CaAg9Bi2 (space group R-3m) | r2SCAN | Ca 3d partial density of states at the Fermi level per eV per Ca atom: 0.36 | Ag 4d partial density of states at the Fermi level per eV per Ag atom: 0.039 | Bi 6s partial density of states at the Fermi level per eV per Bi atom: 0.021 | Bi 6p partial density of states at the Fermi level per eV per Bi atom: 0.66
MoMnP (space group P2$_1$/m, #11) | r2SCAN | Mo 4d partial density of states at the Fermi level per eV per Mo atom: 0.83 | Mn 3d partial density of states at the Fermi level per eV per Mn atom: 0.69 | P 3p partial density of states at the Fermi level per eV per P atom: 0.094
YMgPdAu (space group F$\bar{4}$3m, #216) | r2SCAN | Y 4d partial density of states at the Fermi level per eV per Y atom: 1.03 | Pd 4d partial density of states at the Fermi level per eV per Pd atom: 0.17 | Au 5d partial density of states at the Fermi level per eV per Au atom: 0.071
TiFeRh2 (space group P4/mmm) | r2SCAN | Ti 3d partial density of states at the Fermi level per eV per Ti atom: 0.77 | Fe 3d partial density of states at the Fermi level per eV per Fe atom: 1.25 | Rh 4d partial density of states at the Fermi level per eV per Rh atom: 0.36
MnRh$_5$Pd$_2$ (space group I4/mmm, #139) | r2SCAN | Mn 3d partial density of states at the Fermi level per eV per Mn atom: 0.61 | Rh 4d partial density of states at the Fermi level per eV per Rh atom: 1.44 | Pd 4d partial density of states at the Fermi level per eV per Pd atom: 1.08
Mg6PdCu (space group I4/mmm) | r2SCAN | Pd 4d partial density of states at the Fermi level per eV per Pd atom: 0.099 | Cu 3d partial density of states at the Fermi level per eV per Cu atom: 0.044
Au$_2$In$_3$Al (space group P$\bar{4}$m2, #115) | r2SCAN | Au 5d partial density of states at the Fermi level per eV per Au atom: 0.063 | In 5s partial density of states at the Fermi level per eV per In atom: 0.082 | In 5p partial density of states at the Fermi level per eV per In atom: 0.32 | Al 3p partial density of states at the Fermi level per eV per Al atom: 0.31
Pd2Pt6Al (space group P42/mnm) | r2SCAN | Pd 4d partial density of states at the Fermi level per eV per Pd atom: 1.00 | Pt 5d partial density of states at the Fermi level per eV per Pt atom: 1.01 | Al 3p partial density of states at the Fermi level per eV per Al atom: 0.14
BaAg$_2$Zn$_5$ (space group Immm, #71) | r2SCAN | Ba 5d partial density of states at the Fermi level per eV per Ba atom: 1.05 | Ag 4d partial density of states at the Fermi level per eV per Ag atom: 0.038 | Zn 3d partial density of states at the Fermi level per eV per Zn atom: 0.005
HfAu$_4$Zn$_5$ (space group P4/mmm, #123) | r2SCAN | Hf 5d partial density of states at the Fermi level per eV per Hf atom: 1.21 | Au 5d partial density of states at the Fermi level per eV per Au atom: 0.062 | Zn 3d partial density of states at the Fermi level per eV per Zn atom: 0.009
Pd$_4$Pt$_3$Ga (space group C2/m, #12) | r2SCAN | Pd 4d partial density of states at the Fermi level per eV per Pd atom: 1.12 | Pt 5d partial density of states at the Fermi level per eV per Pt atom: 1.29 | Ga 4s partial density of states at the Fermi level per eV per Ga atom: 0.039 | Ga 4p partial density of states at the Fermi level per eV per Ga atom: 0.22
Sc$_2$RhAl$_3$ (space group P6$_3$/mmc, #194) | r2SCAN | Sc 3d partial density of states at the Fermi level per eV per Sc atom: 0.52 | Rh 4d partial density of states at the Fermi level per eV per Rh atom: 0.24 | Al 3p partial density of states at the Fermi level per eV per Al atom: 0.12
orthorhombic RhIr3ZnB3 (space group Pmmm) | r2SCAN | Rh 4d partial density of states at the Fermi level per eV per Rh atom: 0.46 | Ir 5d partial density of states at the Fermi level per eV per Ir atom: 0.39 | Zn 3d partial density of states at the Fermi level per eV per Zn atom: 0.010 | B 2p partial density of states at the Fermi level per eV per B atom: 0.12
SrAgIn (space group Imm2, #44) | r2SCAN | Sr 4d partial density of states at the Fermi level per eV per Sr atom: 0.46 | Ag 4d partial density of states at the Fermi level per eV per Ag atom: 0.045 | In 5s partial density of states at the Fermi level per eV per In atom: 0.040 | In 5p partial density of states at the Fermi level per eV per In atom: 0.83
BaAg2In6 (space group P4/mmm) | r2SCAN | Ba 5d partial density of states at the Fermi level per eV per Ba atom: 0.42 | Ag 4d partial density of states at the Fermi level per eV per Ag atom: 0.041 | In 5s partial density of states at the Fermi level per eV per In atom: 0.082 | In 5p partial density of states at the Fermi level per eV per In atom: 0.29
Ta$_3$NbMn$_2$ (space group P4/mmm, #123) | r2SCAN | Ta 5d partial density of states at the Fermi level per eV per Ta atom: 0.31 | Nb 4d partial density of states at the Fermi level per eV per Nb atom: 0.71 | Mn 3d partial density of states at the Fermi level per eV per Mn atom: 0.31
Hf2TiNi4As4 (space group Pm) | r2SCAN | Hf 5d partial density of states at the Fermi level per eV per Hf atom: 0.25 | Ti 3d partial density of states at the Fermi level per eV per Ti atom: 0.50 | Ni 3d partial density of states at the Fermi level per eV per Ni atom: 0.17 | As 4s partial density of states at the Fermi level per eV per As atom: 0.005 | As 4p partial density of states at the Fermi level per eV per As atom: 0.060
CaMgPtGa (space group Cmc21) | r2SCAN | Ca 3d partial density of states at the Fermi level per eV per Ca atom: 0.32 | Pt 5d partial density of states at the Fermi level per eV per Pt atom: 0.18 | Ga 4s partial density of states at the Fermi level per eV per Ga atom: 0.040 | Ga 4p partial density of states at the Fermi level per eV per Ga atom: 0.65
SrAgSb (space group P-62m) | r²SCAN+rVV10 | Sr 4d partial density of states at the Fermi level per eV per Sr atom: 0.002 | Ag 4d partial density of states at the Fermi level per eV per Ag atom: 0.001 | Sb 5s partial density of states at the Fermi level per eV per Sb atom: 0.00 | Sb 5p partial density of states at the Fermi level per eV per Sb atom: 0.006
Fr$_2$TlCuBr$_6$ (space group Fm$\bar{3}$m, #225) | r²SCAN+rVV10 | Tl 6s partial density of states at the Fermi level per eV per Tl atom: 0.10 | Tl 6p partial density of states at the Fermi level per eV per Tl atom: 0.039 | Cu 3d partial density of states at the Fermi level per eV per Cu atom: 1.19 | Br 4p partial density of states at the Fermi level per eV per Br atom: 0.26
ScNbZn$_6$ (space group P4/mmm, #123) | r2SCAN | Sc 3d partial density of states at the Fermi level per eV per Sc atom: 1.26 | Nb 4d partial density of states at the Fermi level per eV per Nb atom: 1.50 | Zn 3d partial density of states at the Fermi level per eV per Zn atom: 0.015
Ta$_4$Nb (space group I4/m, #87) | r2SCAN | Ta 5d partial density of states at the Fermi level per eV per Ta atom: 1.10 | Nb 4d partial density of states at the Fermi level per eV per Nb atom: 1.08
Mn4Cr3Se8 (space group R-3m) | r2SCAN | Mn 3d partial density of states at the Fermi level per eV per Mn atom: 0.069 | Cr 3d partial density of states at the Fermi level per eV per Cr atom: 0.83 | Se 4p partial density of states at the Fermi level per eV per Se atom: 0.16
YPd2Sn4 (space group Pnma) | r2SCAN | Y 4d partial density of states at the Fermi level per eV per Y atom: 0.56 | Pd 4d partial density of states at the Fermi level per eV per Pd atom: 0.18 | Sn 5s partial density of states at the Fermi level per eV per Sn atom: 0.090 | Sn 5p partial density of states at the Fermi level per eV per Sn atom: 0.25